Calculations on the point defect Zr_La in La-Ru-Ni compound La₂RuNi₃ [R3̄m] (sublattice concentration 1/8) with r2SCAN yield a lattice parameter a of 5.108 Å, a c-axis length of 13.14 Å, an average distance from the dopant site to its 16 nearest neighbors of 3.016 Å and a volume change per atom of -1.571 %.
Calculations on InGa₇P₆Sb₂ [Pm] with r2SCAN yield a lattice parameter a of 8.031 Å, a unit cell dimension b of 4.014 Å and a c-axis length of 12.02 Å.
With r2SCAN, we obtain for the point defect Nb_Zn in hexagonal zinc telluride [P6₃mc] (sublattice concentration 1/18) a lattice parameter a of 4.340 Å, a c-axis length of 7.096 Å, an average distance from the dopant site to its 4 nearest neighbors of 2.775 Å and a volume change per atom of 1.189 %.
Calculations on Na₂Li₂SrP₂ (sodium lithium strontium phosphide) [R3̄m] with r2SCAN yield a lattice parameter a of 4.451 Å and a c-axis length of 25.54 Å.
Calculations on Pb substituting for Mg in Ca3MgN [Pm-3m] (1 in 8) with r2SCAN yield a lattice parameter a of 4.987 Å, an average distance from the dopant site to its 12 nearest neighbors of 3.493 Å and a volume change per atom of -0.811 %.
Calculations on the Ca-Zn-Al compound Ca₄ZnAl [P4/mmm] with r2SCAN yield a lattice parameter a of 3.725 Å, a c-axis length of 13.31 Å, a density ρ of 2.271 g/cc, a mean distance to the closest neighbouring atom of 3.189 Å and a minimum nearest-neighbour distance of 3.165 Å.
With r2SCAN, we obtain for Sn substituting for In (site 2 of 2) in In3GaN4 [I-42m] (16.7% Sn) a lattice parameter a of 4.879 Å, a c-axis length of 9.797 Å, an average distance from the dopant site to its 4 nearest neighbors of 2.129 Å and a volume change per atom of 0.973 %.
With r2SCAN, we obtain for Ga2AlSb3 [Pmm2] a lattice parameter a of 4.350 Å, a unit cell dimension b of 13.06 Å and a c-axis length of 6.135 Å.
With r2SCAN, we obtain for the point defect Sn_Al in WAlO₄ (tungsten aluminum oxide) [C2/m] (sublattice concentration 1/8) a lattice parameter a of 9.220 Å, a unit cell dimension b of 5.726 Å, a c-axis length of 4.608 Å, an average distance from the dopant site to its 6 nearest neighbors of 2.042 Å and a volume change per atom of 2.329 %.
Calculations on the point defect Ag_Ni in NiBiAsO₅ [P1̄] (sublattice concentration 1/4) with HSE06 yield a lattice parameter a of 5.306 Å, a unit cell dimension b of 6.927 Å, a c-axis length of 6.900 Å, an average distance from the dopant site to its 6 nearest neighbors of 2.277 Å and a volume change per atom of 3.724 %.
With r2SCAN, we obtain for the point defect Br_Te in Ga₂S₂Te [I4₁md] (sublattice concentration 1/6) a lattice parameter a of 7.216 Å, a c-axis length of 10.14 Å, an average distance from the dopant site to its 2 nearest neighbors of 2.487 Å and a volume change per atom of 1.233 %.
With r2SCAN, we obtain for the point defect Cu_Pt in Ru-Pt compound Ru₅Pt₄ [I4/mmm] (sublattice concentration 1/12) a lattice parameter a of 8.158 Å, a c-axis length of 3.831 Å, an average distance from the dopant site to its 12 nearest neighbors of 2.728 Å and a volume change per atom of -0.692 %.